Computed values

r2SCAN meta-GGA predicts that Zr$_{4}$IrPt$_{3}$Ga$_{2}$Al$_{2}$ (space group Imm2) has a mean interatomic distance between iridium and its 11 nearest neighbouring atoms of 2.841 Å.